{"formula": "tetragonal Nb3Mo2Au", "sg": "P4/mmm, no. 123", "xc": "DFT-r2SCAN", "reflectance (450 nm) [%]": 54, "reflectance (550 nm) [%]": 62, "reflectance (633 nm) [%]": 65, "reflectance (650 nm) [%]": 66}
{"formula": "orthorhombic PtAu5", "sg": "Cmmm, no. 65", "xc": "DFT-r2SCAN", "reflectance (450 nm) [%]": 55, "reflectance (550 nm) [%]": 62, "reflectance (633 nm) [%]": 69, "reflectance (650 nm) [%]": 70}
{"formula": "hexagonal Pd6Sb2As", "sg": "P-62m, no. 189", "xc": "DFT-r2SCAN", "reflectance (450 nm) [%]": 44, "reflectance (550 nm) [%]": 56, "reflectance (633 nm) [%]": 59, "reflectance (650 nm) [%]": 59}
{"formula": "tetragonal Y2CuZn3Al4", "sg": "P-4m2, no. 115", "xc": "DFT-r2SCAN", "reflectance (450 nm) [%]": 54, "reflectance (550 nm) [%]": 54, "reflectance (633 nm) [%]": 52, "reflectance (650 nm) [%]": 52}
{"formula": "YHfNi2Al4", "sg": "Amm2", "xc": "DFT-r2SCAN", "reflectance (450 nm) [%]": 49, "reflectance (550 nm) [%]": 54, "reflectance (633 nm) [%]": 55, "reflectance (650 nm) [%]": 56}
{"formula": "trigonal V6C2N", "sg": "P-3m1, no. 164", "xc": "DFT-r2SCAN", "reflectance (450 nm) [%]": 56, "reflectance (550 nm) [%]": 57, "reflectance (633 nm) [%]": 57, "reflectance (650 nm) [%]": 57}
{"formula": "orthorhombic Nb3Mo2Ru", "sg": "Cmmm, no. 65", "xc": "DFT-r2SCAN", "reflectance (450 nm) [%]": 58, "reflectance (550 nm) [%]": 62, "reflectance (633 nm) [%]": 65, "reflectance (650 nm) [%]": 66}
{"formula": "Y4C2F", "sg": "Imma", "xc": "DFT-r2SCAN", "reflectance (450 nm) [%]": 28, "reflectance (550 nm) [%]": 30, "reflectance (633 nm) [%]": 31, "reflectance (650 nm) [%]": 32}